Sn₂InCu (No. 123) by HSE06 -> computed Eg 0.00 eV
Ga₄Pt₆La (No. 187), lithium on the gallium site (LiGa) (9-fold site), substitution level 1/12 by MS-PBEl -> N(E) within ~0.4 eV of EF 0.393 states/eV per atom
TiNb6Ga (Amm2), W substituting for Ti, 1 in 4 by mBEEF (remark: doubtful: it includes the strain energy of another functional's geometry) -> substitution energy E_sub 0.41 eV
(001)-oriented AlGa₂Au₃ surface (No. 59), 5.2 Å slab by N12 (remark: doubtful: it includes the strain energy of another functional's geometry) -> surface energy γ 0.75 J/m^2
Sr₂BaNa₃AsSb₂ (No. 38) by HSE06 -> average nearest-neighbor distance around Sr (CN = 11) 3.625 angstrom
CrOF₃ (No. 76), manganese on the chromium site (MnCr), substitution level 1/8 by r²SCAN -> cell parameter a 5.143 angstrom, lattice parameter c 8.871 angstrom, mean shortest interatomic distance from the doping site 1.605 angstrom, lattice volume change on a per-atom basis -0.386 %
(111)-oriented Sc₆Mg₂N surface (No. 225), 10.4 Å slab by HSE06 -> N(E) within ~0.2 eV of EF 0.850 states/eV per atom
Al₂Ni₂PtRu (No. 99), neutral platinum-on-aluminum antisite (PtAl) (8-fold site), calculated in a cell of 24 atoms by r²SCAN -> N(E) within ~0.4 eV of EF 0.837 states/eV per atom
Zn₆Cd₄SeS₃Te₆ (No. 8) by Stillinger-Weber (force field) -> Hill-averaged shear modulus GH 26.61 GPa, Young's modulus (Voigt–Reuss–Hill average) 69.64 GPa, highest zone-center phonon frequency of the computed cell 414.1 cm-1, enthalpy of mixing ΔH_mix from the R3m end members Cd₂Zn₃S₂Te₃ and Cd₂Zn₃Se₂Te₃ -2.465 meV/atom, ν_VRH 0.309, vL (polycrystal) 4.194 km/s
Al₂MgBa₂As₄ (No. 12), neutral oxygen in an interstitial position (Oᵢ), pure-element reservoirs, 36-atom supercell by r²SCAN -> defect formation enthalpy ΔHf -2.64 eV
CoBaSeSO₈ (No. 8) by WC -> net magnetic moment μ 0.25 μB per atom
(101̄0)-oriented Zn₆HfSc₂ surface (No. 191), 12.9 Å slab by PBEsol -> computed Eg 0.00 eV
(110)-oriented W₅Ta₃ surface (No. 123), 11.3 Å slab by r2SCAN+SOC -> N(E) within ~0.2 eV of EF 0.628 states/eV per atom
(010)-oriented Zn₄Au₂Mg₃ surface (No. 12), 8.5 Å slab by r²SCAN -> electron work function 4.13 eV
skutterudite Ru₄YP₁₂ by LDA -> N(E) within ~0.4 eV of EF 0.185 states/eV per atom
(100)-oriented Co₂FeCr surface (No. 119), 6.9 Å slab by r²SCAN (remark: doubtful) -> electron work function 4.36 eV
Rb4Zn2PbSn (Amm2) by PBEsol -> cell parameter a 6.637 angstrom, unit cell dimension b 11.30 angstrom, lattice parameter c 8.213 angstrom, ρ_calc 4.306 g/cm³, mean nearest-neighbour distance 3.195 angstrom, average nearest-neighbor distance around Zn (CN = 2) 2.614 angstrom
InBN₂ (No. 122) by SevenNet-0+D3(BJ) (machine-learned potential) -> bulk modulus K 212 GPa
CuCoCa₂O₄ (No. 65) by WC -> N(E) within ~0.4 eV of EF 0.487 states/eV per atom, spin polarization P close to the Fermi level -53.51 %, largest single-site spin moment (m_max) 2.299 μB
InMnAgTe₃ (No. 1), neutral tellurium self-interstitial (Teᵢ), pure-element reservoirs, 36-atom supercell by r2SCAN+rVV10 (remark: doubtful: it includes the strain energy of another functional's geometry) -> defect formation enthalpy ΔHf 1.34 eV
Zn₅Sr₂Ge₃ (No. 35) by LDA -> N(E) within ~0.4 eV of EF 0.271 states/eV per atom
Bi2STeCl2 (P3m1) by GAM (remark: doubtful: it includes the strain energy of another functional's geometry) -> formation energy per atom -0.60 eV per atom
InGa3P3As (Amm2), neutral As vacancy, 32-atom cell by r2SCAN+D4 -> net μ_spin per cell 0.984 μB, largest single-site spin moment (m_max) 0.100 μB
FrCdP (P4/nmm), (100) surface, 9.0 Å film by r²SCAN -> surface energy γ 0.39 J/m^2